{"compound": "Co2BaGe2", "space_group": "#139", "method": "WC", "DOS within ~0.2 eV of E_F [states/eV per atom]": 0.390}